Calculated properties

r2SCAN+rVV10 gives Sn at the In position (Sn_In) in Sr₂AuIn₆ (space group P-3m1) (site fraction 1/36) an average DOS within approximately ±0.4 eV of the Fermi level of 0.464 states/eV per atom.

HISS predicts that O at the C position (O_C) (next to 3 Al and 3 Ti) in Al₄Ti₃C₆ (space group R-3m) (16.7% O doping) (remark: doubtful: the average over energy may be far from the value at the Fermi level itself, and can even change the other way) has an average DOS within approximately ±0.4 eV of the Fermi level of 0.126 states/eV per atom.

optPBE-vdW predicts that a neutral In interstitial (Inᵢ) in InAuNiSn (space group P3m1) (36 atoms per supercell) has an average DOS within approximately ±0.4 eV of the Fermi level of 0.439 states/eV per atom.

r2SCAN+rVV10 predicts that TiPdGe (space group P-62m) has an average DOS within approximately ±0.4 eV of the Fermi level of 0.577 states/eV per atom.

SCAN gives Pd₅Ag₂Bi (space group C2/m) an average DOS within approximately ±0.4 eV of the Fermi level of 0.426 states/eV per atom.

rVV10 predicts that S at the Te position (S_Te) (site 4 of 4) in Mo₃VSe₄Te₄ (space group P3m1) (8.33% S doping) (remark: doubtful: the moment doesn't fit the electron count, so bands are partly filled on this k-mesh) has an average DOS within approximately ±0.4 eV of the Fermi level of 0.211 states/eV per atom, a spin polarisation of the electronic states near the Fermi level of -17.79 %, a M_tot per cell of 2.686 μ_B and a maximum atom-resolved spin moment of 0.868 μ_B.

DFT (PBEsol) predicts that Ge at the Si position (Ge_Si) (4-fold site) in ThRuSi₃ (space group I4mm) (site fraction 1/15) has an average DOS within approximately ±0.4 eV of the Fermi level of 0.391 states/eV per atom.

DFT (r2SCAN) gives neutral Mo on the W site (Mo_W) (next to 4 Mo and 4 W) in W₃Mo (space group Fm-3m) (32 atoms per supercell) (remark: doubtful) an average DOS within approximately ±0.4 eV of the Fermi level of 0.528 states/eV per atom.

DFT (r2SCAN) predicts that As at the P position (As_P) in BaCu₂P₄ (space group Fddd) (site fraction 1/24) has an average DOS within approximately ±0.4 eV of the Fermi level of 0.151 states/eV per atom.

hybrid DFT (HSE06) predicts that Cu at the Pd position (Cu_Pd) in ZrPd₂Au (space group I4/mmm) (site fraction 1/16) has an average DOS within approximately ±0.4 eV of the Fermi level of 0.275 states/eV per atom.

r2SCAN+SOC gives Cd at the Pd position (Cd_Pd) in LaPd₂Ge (space group Pnma) (site fraction 1/16) an average DOS within approximately ±0.4 eV of the Fermi level of 0.417 states/eV per atom.

DFT (PBEsol) predicts that TaNbCN (space group P3m1) has an average DOS within approximately ±0.4 eV of the Fermi level of 0.492 states/eV per atom.